Simulation summary

the reaction Mo((CH3)3CN)2Cl2* → Mo((CH3)3CN)Cl2* + (CH3)3CN* on Mo(110) precovered with 6.8 Cl per nm², 1.75 nm² cell by harmonic transition-state theory on r2SCAN+rVV10//rev-vdW-DF2 (remark: the same calculation in rev-vdW-DF2 missed its lab check on clean surfaces' barriers; a ligand has nearly left the adsorbed molecule; may be too fast, as any rise to the separated fragments isn't counted) => base-10 logarithm of the forward reaction rate constant in s⁻¹ at 200 °C 4.5, base-10 logarithm of the forward reaction rate constant in s⁻¹ at 300 °C 5.9, base-10 logarithm of the forward reaction rate constant in s⁻¹ at 400 °C 6.8
clean GaN(10-10) surface, intact adsorbed O3, coverage 1.01 × 10¹⁴ cm⁻² by r2SCAN on r2SCAN+rVV10 geometries (remark: at best metastable, as a reacted form is lower) => vacuum level with the adsorbate relative to that of the adsorbate-free surface 0.81 eV